First-principles data

1. Ni diffusion along the (10-12)[1-210] symmetric tilt grain boundary in hcp Ru: PBEsol (remark: the same calculation in r2SCAN missed its lab check) E(substitutional Ni) − E(most stable Ni state there) 0.00 eV, energy of the Ni_Ru–v_Ru pair above the most favourable Ni configuration there 1.52 eV, excess energy of interstitial or interstitialcy Ni over the most favorable Ni state there 3.40 eV